DFT results

## RbK3Cu4Se4 (space group P-3m1)
the study of doping limits (r2SCAN, against HSE06's band edges) results
E_pin(p-type) − E_VBM: -1.28 eV
n-type pinning energy below the CBM: 0.83 eV

## InAlAs2 (space group Pna2_1)
the study of doping limits (r2SCAN, against HSE06's band edges) results
E_pin(p-type) − E_VBM: -0.59 eV
n-type pinning energy below the CBM: -0.45 eV

## BaSnN2 (space group P2_12_12_1)
the study of doping limits (r2SCAN+rVV10, against HSE06's band edges) results
E_pin(p-type) − E_VBM: 0.54 eV
n-type pinning energy below the CBM: 0.30 eV

## In15AlN16 (space group I-43m)
the study of doping limits (r2SCAN+rVV10, against HSE06's band edges) results
E_pin(p-type) − E_VBM: 0.27 eV
n-type pinning energy below the CBM: -2.99 eV